First-principles data

When the reaction Ru(CH2CHCHCH2)(CO)3* → Ru(CH2CHCHCH)(CO)3* + H* on Ru(0001) precovered with 10.1 O per nm² (1.59 nm² cell) is calculated with rev-vdW-DF2 (remark: this method missed its lab check on clean surfaces' barriers), the transition-state energy relative to the gas-phase reactant is -0.55 eV and the ΔETS relative to the clean surface (gas-phase reference for both) is 3.38 eV.
We ran RPBE//rev-vdW-DF2 on the elementary step CH3OH* → CH2OH* + H* on CO-covered Mo(110) with 7.1 preadsorbed CO per nm² (slab area 1.12 × 10⁻¹⁴ cm² per cell) (remark: any barrier to entering the layer is left out) and found that its transition-state energy relative to the gas-phase reactant is 0.69 eV.
When the reaction HCOOH* → HCO* + OH* on Rh(211) precovered with 1.7 acac per nm² (1.78 nm² cell, acac: acetylacetonate) is calculated with r2SCAN+rVV10//rev-vdW-DF2 (remark: the same calculation in rev-vdW-DF2 missed its lab check on clean surfaces' barriers; any barrier to entering the layer is left out; the slab's lower magnetic state isn't used), the transition-state energy relative to the gas-phase reactant is -0.68 eV.
We ran optB88-vdW//rev-vdW-DF2 on the reaction Ir(EtCp)(chd)* → Ir(cyclo[CH2CHCHCHCHCH])(EtCp)* + H* on Ir(111) precovered with 3.7 NH per nm² (1.61 nm² cell, chd: 1,3-cyclohexadiene) (remark: the same calculation in rev-vdW-DF2 missed its lab check on clean surfaces' barriers; the layer has a lower arrangement that the search missed; the search may have missed a lower arrangement of the layer; any barrier to entering the layer is left out) and found that its transition-state energy relative to the gas-phase reactant is -0.11 eV.